DFT results

RbK2In3F12 (space group R-3m) by r2SCAN => theoretical least direct gap 5.42 eV
Ba2Sb2O7 (space group Imma) by HSE06 => theoretical least direct gap 3.21 eV, theoretical band gap with spin-orbit coupling 2.86 eV, theoretical least direct gap with spin-orbit coupling 3.21 eV
YZr3F15 (space group C2/c) by HSE06 => theoretical least direct gap 8.16 eV, theoretical band gap with spin-orbit coupling 8.13 eV
C18H12Cl3OP (space group P-1) by HSE06 => theoretical least direct gap 4.50 eV, theoretical band gap with spin-orbit coupling 4.48 eV
BaSr2PbS4 (space group Imma) by HSE06 => theoretical least direct gap 3.26 eV, theoretical band gap with spin-orbit coupling 2.86 eV, theoretical least direct gap with spin-orbit coupling 2.86 eV
Rb2BaBi2O7 (space group I4/mmm) by HSE06 => theoretical least direct gap 0.86 eV, theoretical band gap with spin-orbit coupling 0.46 eV, theoretical least direct gap with spin-orbit coupling 0.85 eV
Na3Np4O12 (space group C2/c) by HSE06 => theoretical least direct gap 2.80 eV
Mg2NbPd3Sb3 (space group Cc) by HSE06 => theoretical least direct gap 0.73 eV, theoretical band gap with spin-orbit coupling 0.68 eV, theoretical least direct gap with spin-orbit coupling 0.73 eV
AgUVO6 (space group P21/c) by HSE06 => theoretical least direct gap 3.38 eV, theoretical band gap with spin-orbit coupling 3.20 eV, theoretical least direct gap with spin-orbit coupling 3.20 eV
Na3Sc3UTe8 (space group R-3m) by HSE06 => theoretical least direct gap 1.48 eV
TlBe2NpCl8 (space group R-3) by HSE06 => theoretical least direct gap 3.87 eV
Cs3Rb2IrO6 (space group C2/m) by HSE06 => theoretical least direct gap 1.00 eV